DFT results

orthorhombic Sb2Se3
functional: PBE+D3
remark: the highest polar mode's
TO phonon at Γ: 214 cm⁻¹

ceria (CeO2) in Fm-3m, cubic
functional: r2SCAN+D3
TO phonon at Γ: 273 cm⁻¹
observed: zone-centre TO phonon 283 cm⁻¹ (fluorite, ceramic, F1u mode, IR reflectivity fit)

chalcostibite CuSbS2 in Pnma, orthorhombic
functional: BLYP
remark: the highest polar mode's
TO phonon at Γ: 306 cm⁻¹

zinc-blende GaP
functional: BLYP
TO phonon at Γ: 327 cm⁻¹
observed: zone-centre TO phonon 367 cm⁻¹ (300 K)

alpha-CsCl in Pm-3m, cubic
functional: AM05
TO phonon at Γ: 74.9 cm⁻¹
observed: zone-centre TO phonon 101 cm⁻¹ (CsCl type)

B1 RbF
functional: vdW-DF2
TO phonon at Γ: 159 cm⁻¹
observed: zone-centre TO phonon 156 cm⁻¹ (infrared reflectivity oscillator fit)

cubic diamond (C)
functional: HSEsol
TO phonon at Γ: 1382 cm⁻¹
LO phonon at Γ: 1382 cm⁻¹
observed: zone-centre TO phonon 1332 cm⁻¹ (diamond, 300 K, Raman), zone-centre LO phonon 39.96 THz, or 1333 cm⁻¹ (diamond)

frankdicksonite (BaF2)
functional: optB86b-vdW
TO phonon at Γ: 183 cm⁻¹
observed: zone-centre TO phonon 184 cm⁻¹ (fluorite, F1u mode, infrared)

zinc-blende AlSb
functional: PBE
TO phonon at Γ: 304 cm⁻¹
observed: zone-centre TO phonon 9.6 THz

rock-salt CaS
functional: PBE0
TO phonon at Γ: 226 cm⁻¹
observed: zone-centre TO phonon 229 cm⁻¹

CsCl-type CsBr in Pm-3m, cubic
functional: PET-OMat, harmonic, on a structure that the potential relaxed and DFT didn't
TO phonon at Γ: 54.6 cm⁻¹
observed: zone-centre TO phonon 74.5 cm⁻¹ (CsCl type, infrared absorption)

periclase (MgO)
functional: BEEF-vdW
TO phonon at Γ: 363 cm⁻¹
observed: zone-centre TO phonon 403 cm⁻¹ (infrared absorption maximum)

cubic SrTiO3
functional: AM05
remark: the highest polar mode's
TO phonon at Γ: 524 cm⁻¹

cubic SrF2
functional: OFR2
TO phonon at Γ: 219 cm⁻¹
observed: zone-centre TO phonon 217 cm⁻¹ (fluorite)

rock-salt CaO in Fm-3m, cubic
functional: MS2
TO phonon at Γ: 277 cm⁻¹
observed: zone-centre TO phonon 295 cm⁻¹

2H-WSe2 in P63/mmc, hexagonal
functional: r2SCAN+rVV10
remark: the highest polar mode's
TO phonon at Γ: 308 cm⁻¹

zinc-blende CuCl in F-43m
functional: MS2
TO phonon at Γ: 148 cm⁻¹
observed: zone-centre TO phonon 172 cm⁻¹ (zincblende, probably at 40 K, Raman)

pyrochlore Y2Ti2O7
functional: BLYP
remark: the highest polar mode's
TO phonon at Γ: 510 cm⁻¹

LiYF4 in I41/a
functional: RPBE
remark: the highest polar mode's
TO phonon at Γ: 370 cm⁻¹

NiO in Fm-3m
functional: optB88-vdW
TO phonon at Γ: 350 cm⁻¹
observed: zone-centre TO phonon 401 cm⁻¹ (NaCl type)

xenotime YPO4 in I41/amd
functional: PBE0
remark: the highest polar mode's
TO phonon at Γ: 1074 cm⁻¹

perovskite KCoF3 in Pm-3m, cubic
functional: r2SCAN0
remark: the highest polar mode's
TO phonon at Γ: 226 cm⁻¹

wurtzite ZnO in P63mc, hexagonal
functional: LDA
remark: the highest polar mode's
TO phonon at Γ: 410 cm⁻¹
observed: zone-centre TO phonon 410 cm⁻¹ (wurtzite, E1, bulk, Raman)

rock-salt AgBr in Fm-3m
functional: HSE06
TO phonon at Γ: 66.6 cm⁻¹
observed: zone-centre TO phonon 2.37 THz (NaCl structure)

O7 P2 Si1 in Pa-3, cubic
functional: revPBE+D3
remark: the highest polar mode's
TO phonon at Γ: 1181 cm⁻¹

fluorite-type SrCl2 in Fm-3m, cubic
functional: revPBE
TO phonon at Γ: 111 cm⁻¹
observed: zone-centre TO phonon 148 cm⁻¹ (fluorite, 298 K)

coloradoite (HgTe)
functional: vdW-DF3-opt2
TO phonon at Γ: 104 cm⁻¹
observed: zone-centre TO phonon 116 cm⁻¹

monoclinic Ga2S3 in Cc, monoclinic
functional: r2SCAN+rVV10
remark: the highest polar mode's
TO phonon at Γ: 406 cm⁻¹
observed: Ga2S3 (γ, F-43m): zone-centre TO phonon 9.45 THz (298 K, infrared reflectivity)

cubic perovskite RbCoF3
functional: MS2
remark: the highest polar mode's
TO phonon at Γ: 383 cm⁻¹

rock-salt LaS in Fm-3m, cubic
functional: PET-MAD, harmonic, on a structure that the potential relaxed and DFT didn't
TO phonon at Γ: 236 cm⁻¹

scheelite SrWO4
functional: HSE06+D3
remark: the highest polar mode's
TO phonon at Γ: 825 cm⁻¹

ilmenite-type CoTiO3
functional: r2SCAN+rVV10
remark: the highest polar mode's
TO phonon at Γ: 674 cm⁻¹